{"compound": "amorphous AlF3", "system": "reaction Al(NH3)* + 3 F* → Al vacancy + AlF3(NH3)(g) at a top Al atom (originally bonded to 5 F), 1.39 nm² cell", "method": "ωB97M-V//r²SCAN+rVV10", "remark": "not checked against measurements; a state may be metastable; one site of one small amorphous model", "energy cost of releasing the etch product from the surface into the gas phase [eV]": 3.69}
{"compound": "fluorinated monoclinic ZrO2(-111), with 18.0 F per nm²", "system": "reaction Zr(C2H5)3* + F* → Zr vacancy + ZrF(C2H5)3(g) at a top Zr atom (originally bonded to 6 F; already out on the surface, 6.4 Å from its lattice site), in a rebuilt form of the surface, 1.33 nm² cell", "method": "rev-vdW-DF2//r²SCAN+rVV10", "remark": "not checked against measurements; the last uptake includes an O atom's return to its site; the surface has many rebuilt forms, and lower ones may exist; the surface is metastable, as it has a lower form", "energy cost of releasing the etch product from the surface into the gas phase [eV]": 2.02}
{"compound": "(-111) HfF4 surface", "system": "reaction Hf(Me2amd)2* + 2 F* → Hf vacancy + HfF2(Me2amd)2(g) (Me2amd = N,N'-dimethylacetamidinate) at a top Hf atom (originally bonded to 6 F), cell area 1.78 nm²", "method": "r²SCAN+rVV10", "remark": "not checked against measurements", "energy cost of releasing the etch product from the surface into the gas phase [eV]": 4.21}
{"compound": "Cl-covered monoclinic HfO2(-111), 9.2 Cl atoms/nm²", "system": "reaction Hf(OiPr)4* → Hf vacancy + Hf(OiPr)4(g) at a top Hf atom (originally bonded to 4 O and 3 Cl), cell area 1.31 nm²", "method": "rev-vdW-DF2//r²SCAN+rVV10", "remark": "not checked against measurements; a state may be metastable; includes the strain of a crowded layer; may include a rearrangement of the surface", "energy cost of releasing the etch product from the surface into the gas phase [eV]": 1.81}
{"compound": "α-Al2O3 (0001), clean surface", "system": "reaction AlCl3(PEt3)* + 3 H* (on O) → Al vacancy holding 3 H + AlCl3(PEt3)(g) at a top Al atom (originally bonded to 3 O), cell area 1.37 nm²", "method": "HSE06-D3(BJ)//r²SCAN+rVV10", "remark": "not checked against measurements; a state may be metastable", "energy cost of releasing the etch product from the surface into the gas phase [eV]": 3.29}
{"compound": "(110) CuBr surface", "system": "reaction Cu(PMe3)2* + Br* → Cu vacancy + CuBr(PMe3)2(g) at a top Cu atom (originally bonded to 3 Br), cell area 1.78 nm²", "method": "rev-vdW-DF2//r²SCAN+rVV10", "remark": "not checked against measurements; a state may be metastable; the whole slab distorted, so it may not be the real surface", "energy cost of releasing the etch product from the surface into the gas phase [eV]": 1.76}
{"compound": "(111)-oriented bixbyite Y2O3 with a clean surface", "system": "reaction Y(OCH3)3* + 3 H* (on O) → Y vacancy holding 3 H + Y(OCH3)3(g) at a top Y atom (originally bonded to 5 O), cell area 1.94 nm²", "method": "rev-vdW-DF2//r²SCAN+rVV10", "remark": "not checked against measurements", "energy cost of releasing the etch product from the surface into the gas phase [eV]": 6.77}
{"compound": "GaF3(01-12) with a single extra GaF3 formula unit", "system": "reaction GaI* + 2 F* → GaF2I(g) at the added Ga atom (originally bonded to 6 F), cell area 2.01 nm²", "method": "RPBE//r²SCAN+rVV10", "remark": "not checked against measurements", "energy cost of releasing the etch product from the surface into the gas phase [eV]": 0.84}
{"compound": "ZnF2(110) with a single extra ZnF2 formula unit", "system": "reaction Zn(HCOO)* + F* → ZnF(HCOO)(g) at the added Zn atom (originally bonded to 5 F), cell area 1.65 nm²", "method": "rev-vdW-DF2//r²SCAN+rVV10", "remark": "not checked against measurements", "energy cost of releasing the etch product from the surface into the gas phase [eV]": 2.27}
{"compound": "fivefold site on the (100) surface of ScF3", "system": "reaction Sc(CH3COO)2* + F* → Sc vacancy + ScF(CH3COO)2(g) at a top Sc atom (originally bonded to 5 F), cell area 1.62 nm²", "method": "r²SCAN+rVV10", "remark": "not checked against measurements; a state may be metastable; includes a rearrangement of the surface; the vacancy's form may be peculiar to r2SCAN+rVV10", "energy cost of releasing the etch product from the surface into the gas phase [eV]": 5.85}
{"compound": "pristine CoO(100) surface", "system": "reaction CoCl2(py)* + 2 H* (on O) → Co vacancy holding 2 H + CoCl2(py)(g) (py = pyridine) at a top Co atom (originally bonded to 5 O), cell area 1.42 nm²", "method": "rev-vdW-DF2//r²SCAN+rVV10", "remark": "not checked against measurements; a structure isn't fully relaxed; its electronic state is in doubt", "energy cost of releasing the etch product from the surface into the gas phase [eV]": 2.76}
{"compound": "(110) CuCl surface", "system": "reaction Cu(NH3)* + Cl* → Cu vacancy + CuCl(NH3)(g) at a top Cu atom (originally bonded to 3 Cl), cell area 1.60 nm²", "method": "HSE06-D3(BJ)//r²SCAN+rVV10", "remark": "not checked against measurements; the whole slab distorted, so it may not be the real surface", "energy cost of releasing the etch product from the surface into the gas phase [eV]": 1.92}